Simulation summary

When the aqueous cleavage of the Ge-O bond of GeF3-OSiH3 (a cluster model of SiGe's oxide) by HCl (3 further explicit waters, etchant at 1 mol/L, its parts already together, associative path) is calculated with ωB97M-V/C-PCM//B3LYP-D4 (remark: this method missed its lab check; in ωB97M-V/SMD it lies below a neighboring minimum, so is no barrier from that side), the free energy of the H-transfer transition state TS3 relative to the isolated reactants at 25 °C is -38.5 kJ mol⁻¹ and the relative Gibbs energy of TS4 (hydrogen transfer, 25 °C, separated reactants taken as zero) is -17.2 kJ mol⁻¹.
When the removal of one surface atom as ZnF2(g) on HF/a-InGaZnO<sub>4</sub> (coverage 6.0 nm⁻², clean starting surface) (A = 1.16 nm² per surface cell) is calculated with RPBE//r²SCAN+rVV10 (remark: not checked against measurements; a rebuilt layer, which a real surface needn't reach; an upper bound; one patch of a glass that a learned potential made), the lowest-energy removal cost among the sites examined, any ligands taken off the surface is 2.78 eV.
We ran r²SCAN-D4/SMD//B3LYP-D4 on the aqueous cleavage of the Si-O bond of C8H24O4Si4 (SMILES C[Si]1(C)O[Si](C)(C)O[Si:1](C)(C)[O:2][Si](C)(C)O1, between its mapped atoms) by OH⁻ (3 additional explicit water molecules, 1 M etchant, associative mechanism) (remark: this method missed its lab check) and found that its free energy of the pre-reaction complex with respect to the isolated reactants at 25 °C is 31.1 kJ mol⁻¹, its Gibbs free energy change at 25 °C from the separated reactants to transition state 1 (Si-O bond-forming step) is 74.5 kJ mol⁻¹, its Gibbs free energy change for forming the intermediate adduct from the separated reactants at 25 °C is 67.6 kJ mol⁻¹, its ΔG‡(TS2) with respect to the separated reactants for Si–O bond scission at 25 °C is 87.3 kJ mol⁻¹ and its Gibbs energy ΔG of the post-reactive complex relative to the reactants at infinite separation (25 °C) is 10.4 kJ mol⁻¹.
We ran RPBE//rev-vdW-DF2 on the reaction N2* → 2 N* on Mo(110) precovered with 5.3 CN per nm² (1.12 nm² cell) (remark: not checked against measurements; the layer rearranges into a higher form than its reference, and a lower one may exist) and found that its surface reaction energy ΔE, each adsorbate in its own cell is -1.88 eV.
When gaseous InMe(vinyl) (name: methyl(vinyl)indium) is calculated with ωB97X-D3(BJ), the shortest distance from the central indium atom to a ligand carbon atom is 2.167 Å, the maximum centre-to-ligand In–C distance is 2.184 Å and the C–In–C angle is 114 degrees.
We ran PBEsol ΔSCF on r²SCAN+rVV10 geometries on a C atom (in C2H6Si; bonded to 3 H and Si, and to W of the surface) of the adsorbed product of the step SiMe3* → SiMe2* + Me* (earlier: SiMe3(NMe2) dissociates at its bond to NMe2) on bare W(110) slab (0.88 nm⁻² coverage) (remark: not checked against measurements; the product may have lower forms) and found that its C 1s binding energy plus the adsorbate-free surface's work function, minus the 1s binding energy of C bonded to 3 H and one Si in gas-phase Me3SiNMe2 is -0.81 eV.
We ran DD-PBE0 on HSE06 geometries on N in an interstitial position in ordered Hf<sub>0.5</sub>Zr<sub>0.5</sub>O<sub>2</sub> (space group Pc, monoclinic) (polar orthorhombic phase, Hf and Zr in alternate (001) planes, charge 0, spin 1/2, about C1 symmetry, nucleus: O with 1 N at 1.34 Å, 2 Zr at 2.10 to 2.16 Å and 1 Hf at 2.74 Å, 1.34 Å from the atom with the most spin) and found that its ¹⁷O isotropic hyperfine coupling constant is -17.1 MHz, its electron–nuclear dipolar coupling constant T for ¹⁷O (A∥ = A<sub>iso</sub> + 2T) is -34.0 MHz, its ¹⁷O quadrupolar coupling constant C<sub>Q</sub> is -9.60 MHz and its net spin within the atom's Voronoi cell is 0.188 electrons.
When the aqueous oxidation of the Si-Si bond of SiH2(OH)-SiH2CH3 (a cluster model of carbon-doped silicon) by peracetic acid (3 further explicit waters, etchant at 1 mol/L, multistep oxidation) is calculated with ωB97M-V/C-PCM//B3LYP-D4 (remark: this method missed its lab check; in ωB97M-V/SMD it lies below a neighboring minimum, so is no barrier from that side), the first transition-state Gibbs energy referenced to infinitely separated reactants (silicon–oxygen bond formation and 2 hydrogen transfers, 25 °C) is 82.7 kJ mol⁻¹ and the ΔG(separated reactants → TS2) at 25 °C with 2 H transfers in TS2 is 81.6 kJ mol⁻¹.
We ran B3LYP-D4/C-PCM on NH<sub>2</sub>O⁻-mediated Si–N bond breaking in the Si(OH)<sub>3</sub>-NH<sub>2</sub> cluster model of silicon nitride in water (3 additional explicit water molecules, 1 M etchant, associative mechanism) (remark: this method missed its lab check; ωB97M-V's Si-N barriers are far below those from measured etch rates) and found that its G(top) − G(bottom) at 25 °C for the two points that set the ωB97M-V barrier is 56.9 kJ mol⁻¹.
We ran harmonic transition-state theory on r²SCAN+rVV10//rev-vdW-DF2 on the reaction Si2* → 2 Si* on Si-terminated NbSi2(10-12) (remark: the same calculation in rev-vdW-DF2 missed its lab check on barriers; the saddle has no imaginary mode on a rigid slab) and found that its log10 of the forward rate constant in s⁻¹ at 200 °C is 5.9, its log10 of the forward rate constant in s⁻¹ at 300 °C is 7.1, its log10 of the forward rate constant in s⁻¹ at 400 °C is 8.0 and its log10 of the reverse reaction rate per site in s⁻¹ at unit coverages and 300 °C is 11.6.
When the reaction SiH3(NiPr2) → SiH3* + NiPr2* (dissociative adsorption) on bare β-Si3N4(0001) (lateral cell size 1.50 nm²) is calculated with rev-vdW-DF2//r²SCAN+rVV10 (remark: not checked against measurements), the reaction energy (from the separated reactants to the product, at the best site found) is -3.31 eV.
We ran optB88-vdW//rev-vdW-DF2 on Br adlayer on the Al-terminated Al<sub>3</sub>Ti(110) surface (lateral cell area: 1.4 nm²) (remark: not checked against measurements; the surface itself rearranges) and found that its adlayer formation energy per adsorbate at 7.1/nm², with gas-phase Br<sub>2</sub> as the reference state is -1.95 eV.